[DFT-HSE06] wurtzite aluminum nitride, Zn at the Al position (Zn_Al) (remark: further charges may be stable): emission FWHM at 300 K for electron capture in charge state 0 = 0.54 eV
[r²SCAN with HSE06 band edges] BeSnAsP [I212121, No. 24], Sb at the Sn position (Sb_Sn) (remark: further charges may be stable): emission linewidth at 300 K for hole capture by the 0 charge state = 0.28 eV
[r²SCAN with HSE06 band edges] LiGeBO4 [I-4, No. 82], O-site vacancy (V_O) (remark: further charges may be stable): emission FWHM at 300 K for electron capture in charge state +1 = 0.81 eV
[r²SCAN with HSE06 band edges] magnesium metasilicate orthopyroxene, P at the Si position (P_Si), Wyckoff 8c, x = 0.05, y = 0.73, z = 0.66: emission linewidth at 300 K for hole capture by the 0 charge state = 1.18 eV